Simulation summary

[HSE] indium copper oxide (In4CuO7) (C2/m, monoclinic): formation energy = -1.24 eV/atom
[WC] ordered Hf0.5Zr0.5SiO4 (P-42m, tetragonal): formation energy = -2.66 eV/atom